{"formula": "CuSn4", "sg": "Ccce", "case": "(001) biaxial strain, ε = +2%", "xc": "PBE", "energy relative to the unstrained cell [meV/atom]": 4.993, "mean in-plane stress, positive in tension [GPa]": 1.518}
{"formula": "LiNbO3-type MgSiO3", "case": "-2.4% [1-100] uniaxial strain, lateral dimensions fixed", "xc": "MACE-MPA-0 (machine-learned potential)", "energy relative to the unstrained cell [meV/atom]": 7.309, "uniaxial stress, positive in tension [GPa]": -11.59}
{"formula": "ordered Sn0.5Si0.5O2", "sg": "Cmmm", "case": "sheared by +4.5% between the [010] and [100] axes", "xc": "MACE-MPA-0 (machine-learned potential)", "energy relative to the unstrained cell [meV/atom]": 4.641, "shear stress [GPa]": 3.216}
{"formula": "Sr2MnFeO6", "sg": "P4/mmm", "case": "sheared by +0.75% between the [110] and [001] axes", "xc": "SevenNet-l3i5 (machine-learned potential)", "energy relative to the unstrained cell [meV/atom]": 0.159, "shear stress [GPa]": 0.576}